A surface Al atom (bonded to 4 O, and to C of the adsorbate; 1.5 Å below the adsorbate-free surface's top heavy atom) beside intact adsorbed CH2 on amorphous Al2O3 with 7.2 OH per nm² (coverage 0.90 per nm²) was studied in HSE06 ΔSCF on r²SCAN+rVV10 geometries (remark: one small patch, and a learned potential made the glass; the surface is metastable, as it has a lower form; at best metastable, as a reacted form is lower; a bond of the surface opens), where its Al 2p3/2 binding energy shift relative to the substrate peak equals 0.21 eV.
A Hf atom (bonded to 3 N and 5 C) of intact adsorbed HfCp(NMe2)3 on clean W(110) (θ = 0.88 nm⁻²) was studied in r²SCAN on r²SCAN+rVV10 geometries, where its ground-state QTAIM charge of Hf equals 2.08 e, its Bader charge on Hf in the core-hole state, including the charge of the hole equals 1.71 e and its number of electrons gained by the adsorbate on core-hole formation from Bader analysis, which overestimates the charge transfer equals 1.12.
The F_O-V_Ge complex in rutile GeO2 (P42/mnm, no. 136) (spin-1/2 center with charge -2, near-Cs symmetry) was studied in r²SCAN on HSE06 geometries, where its total spin-up minus spin-down population of the F atoms equals 0.00 electrons, its total spin-up minus spin-down population of the Ge atoms equals -0.03 electrons and its total spin-up minus spin-down population of the O atoms equals 1.02 electrons.
An O atom (of a hydroxyl; neighbours Ga at 1.88 Å (which has 4 O), In at 2.18 Å (5 O); H at 0.988 Å; 0.99 Å from the defect) at interstitial H (charge +1; as a hydroxyl; nearest metals Ga at 2.3 Å, In at 2.8 Å, In at 2.9 Å, In at 3.2 Å and In at 3.3 Å) in reduced-density amorphous InGaZnO4 (ρ = 5.53 g cm⁻³) was studied in LAK with a full core hole on r²SCAN geometries (remark: such values missed their lab check; a learned potential made the glass), where its O K-edge onset energy relative to that of the same atom in the defect-free cell equals 1.91 eV and its centre-of-gravity shift of the O K-edge absorption spectrum with respect to the same atom in the defect-free cell equals 0.97 eV.
Within HSE06 on r²SCAN+rVV10 geometries, the 180° polarization domain wall on (21-30) in wurtzite-structure InN (IDB*-type boundary kinked every 2½ cells, advancing by displacement of its kinks, biaxially strained by +2% in the plane normal to the polar axis) (remark: not checked against measurements; small changes of the gap are unreliable) is found to have a computed band-gap energy (of a single domain, on the supercell's k-mesh) of 0.63 eV, a computed band-gap energy (with the walls, on the supercell's k-mesh) of 0.65 eV, a valence band edge relative to the single-domain value of 0.00 eV and a CBM relative to the single-domain CBM of 0.02 eV.
gaseous AlCCl2H3O in the saturated vapor over solid Al3(OMe)3Cl6 (molecular crystal, sp. gr. P21/c, Z(primitive) = 4) was studied in r²SCAN+rVV10//rev-vdW-DF2 (remark: the same calculation in rev-vdW-DF2 missed its lab check on differences between like compounds; melting and decomposition are ignored), where its molar fraction at a saturation vapour pressure of 1 Torr equals 2e-13.
Within HISS, a carbon dangling bond (C on a top-layer Si site, with three C neighbors) near the interface between SiO2 and the polar faces of 4H-SiC (model 4) (0.9 Å into the 4H-SiC from interface 1, the Si face, (0001), of 4H-SiC against SiO2, total charge 0, reaction: C-H + HF → C-F + H2) (remark: one path at one site in one model; an end point may not be fully relaxed; not checked against measurements) is found to have a relative energy of the initial configuration (zero: neutral passivated defect alone + gaseous HF) of 0.25 eV, a ΔE of the final state (reference: passivated site alone at q = 0 and free HF) of 1.34 eV and an asymptotic reaction energy (separated reactants to separated products) of 1.11 eV.
Within r²SCAN+rVV10, a gain peak (mostly the symmetric N-H stretch of weakly hydrogen-bonded NH2 bonded to Si; the higher in wavenumber of 2 such) in the infrared difference spectrum (after less before, reacting groups only, field normal to the surface, 20 cm-1 line width) of the step N-H* + Hf(MeCp)2Me(OMe) → N-Hf(MeCp)2(OMe)* + CH4 on β-Si3N4(0001) (NH2: 6.0 nm⁻², NH: 6.0 nm⁻²) (lateral cell size 1.5 nm²) (remark: such values missed their lab check in r2SCAN+rVV10; the product may have lower forms) is found to have a harmonic frequency ω of 3496 1/cm.
Y,Ga-codoped polar orthorhombic (Pca2_1) ZrO2 with Y on 3.12% and Ga on 3.12% of the cation sites and compensating vacancies on 1.56% of the O sites (no applied stress, one quasirandom Zr30YGaO63 supercell, single-domain homogeneous reversal, Pbcm-mediated, O crossing from one side of the cation planes to the other) was studied in HSE06 on r²SCAN+rVV10 geometries (remark: not checked against measurements), where its ferroelectric switching barrier equals 150.5 meV per formula unit.
the dissociation of adsorbed NH3 into adsorbed NH2 and H on NH-precovered Rh(111) (7.9 NH per nm²) (simulation cell of 1.01 nm² in the surface plane) was studied in harmonic transition-state theory on rev-vdW-DF2 (remark: this method missed its lab check on clean surfaces' barriers; the layer rearranges into a higher form than its reference, and a lower one may exist), where its log10(k1/s⁻¹), forward step, T = 200 °C equals 0.0, its log10(k1/s⁻¹), forward step, T = 300 °C equals 1.9, its log10(k1/s⁻¹), forward step, T = 400 °C equals 3.3, its log10 kb (s⁻¹ per site, unit coverages) at 300 °C equals 10.5 and its log10 of the reactive sticking coefficient at 300 °C, neglecting site blocking by the layer equals -9.7.
The reaction Zn* + 2 Cl* + 2 PMe3(g) → Zn vacancy + ZnCl2(PMe3)2(g) at a top Zn atom (originally bonded to 4 Cl) on δ-ZnCl2(100) surface (lateral cell area of 1.82 nm²) was studied in RPBE//r²SCAN+rVV10 (remark: not checked against measurements), where its overall ΔE per removed atom equals -0.07 eV.
Within r²SCAN+rVV10, AlN (wurtzite), Er content 41.7% of cation sites (zero stress, one Al28Er20N48 special quasirandom structure (SQS)) is found to have an effective CN of Al of 3.9, a mean bond length around Al of 1.926 Å, an effective CN of Er of 4.0, a mean bond length around Er of 2.211 Å, an effective CN of N of 3.4 and a mean bond length around N of 1.992 Å.